Simulation summary

A neutral native Ag interstitial in silver indium sulfide (AgInS₂) [R3m, #160] (28 atoms per supercell, pure elements as reference) was studied in optB88-vdW (remark: doubtful: it includes the strain energy of another functional's geometry), where its formation energy equals 0.26 eV.

A neutral vacant Sb site in Ti₁₀Al₃Sb₃ [P-62m, #189] (32 atoms per supercell, pure elements as reference) was studied in HSE06 hybrid DFT (remark: doubtful: it includes the strain energy of another functional's geometry), where its formation energy equals 4.62 eV.

Within PET-MAD-S 1.6 (machine-learned potential), a neutral Ge-on-Si antisite (next to 4 Ge) in SiGe [R3] (32-atom cell, Ge-rich) is found to have a formation energy of 0.35 eV.

Within DFT (PBEsol), a neutral vacant Ru site in Hf₂RuZn [P4/mmm, #123] (32 atoms per supercell, pure elements as reference) is found to have a formation energy of 2.14 eV.

Within DFT (PBEsol), a neutral native Ga interstitial in Y₆GaAs₂Se₃ [C2/m, #12] (36 atoms per supercell, pure elements as reference) (remark: doubtful: it relaxed to a cell whose proportions differ from the given one's by over 8%) is found to have a formation energy of 1.68 eV.

A neutral Ir antisite on the Mg site in MgFeIr₂ [Fm-3m, #225] (32 atoms per supercell, pure elements as reference) was studied in SevenNet-0 (machine-learned potential), where its formation energy equals 1.00 eV.

A neutral As vacancy in Zr6CoAs2 [P31m] (27-atom cell, from the pure elements) was studied in BEEF-vdW (remark: doubtful: it includes the strain energy of another functional's geometry), where its formation energy equals 4.47 eV.

Within SevenNet-l3i5+D3(BJ) (machine-learned potential), a neutral vacant P site in Ba₃As₂P [P-62m, #189] (36 atoms per supercell, pure elements as reference) is found to have a formation energy of 1.67 eV.

A neutral Ag vacancy in SrPdAg4 [F-43m] (24-atom cell, from the pure elements) was studied in r2SCAN+rVV10, where its formation energy equals 0.76 eV.

Within HSE06 hybrid DFT, a neutral B interstitial defect in Ti₃ZnN [Pm-3m, #221] (35 atoms per supercell, pure elements as reference) (remark: doubtful: it includes the strain energy of another functional's geometry) is found to have a formation energy of 0.18 eV.

A neutral Ge antisite on the Sn site in SnGe₂C [P-6m2, #187] (32 atoms per supercell, pure elements as reference) was studied in MACE-MPA-0 (machine-learned potential), where its formation energy equals 0.27 eV.

A neutral Ni antisite on the Co site (next to 8 Co and 4 Fe) in Fe₂Co₅Ni [I4/mmm, #139] (32 atoms per supercell, pure elements as reference) was studied in DFT (PBEsol), where its formation energy equals -0.17 eV.

Within MACE-MPA-0 (machine-learned potential), a neutral vacant C site (site 3 of 4) in W₃MoC₂ [P2/m, #10] (36 atoms per supercell, pure elements as reference) is found to have a formation energy of 1.11 eV.

A neutral C interstitial defect in RuAl₁₂ [Im-3, #204] (Al-rich case, periodic cell with 26 atoms) was studied in PET-OMAD-S (machine-learned potential), where its formation energy equals 1.24 eV.

Within HSE06 hybrid DFT, a neutral H interstitial defect in Hf₆Al₂N [Fm-3m, #225] (36 atoms per supercell, pure elements as reference) (remark: doubtful: it includes the strain energy of another functional's geometry) is found to have a formation energy of -0.54 eV.

A neutral vacant Sc site in ScPd₅S [P4/mmm, #123] (28 atoms per supercell, pure elements as reference) was studied in MACE-MPA-0 (machine-learned potential), where its formation energy equals 4.49 eV.